DFT results

Within r2SCAN meta-GGA, the (111) surface of Mg2Sc6O in Fm-3m (15.6 Å film) is found to have a D(E) averaged from about 0.2 eV below to about 0.2 eV above E_F of 0.951 states/eV per atom.

Within PBEsol+DMFT, the point defect Cr_{Ge} in chalcopyrite cadmium germanium diarsenide in #122 (25% Cr doping) is found to have a largest local d moment surviving at long times in the paramagnet of 2.688 μ_B and a largest instantaneous d-shell magnetic moment of 3.084 μ_B.

Zn4HfSn3O12 in P-1 was studied in r2SCAN meta-GGA (remark: doubtful: the cell and its end members may not have kept one structure), where its ΔE_mix vs. Pnma ZnHfO3 and Pnma ZnSnO3 equals -0.106 meV/atom.

The point defect Bi_{Sb} in Sr3SbBr3 in #221 (1 out of 4) was studied in MACE-MPA-0 (machine-learned potential), where its ΔE_sub equals 0.5 eV.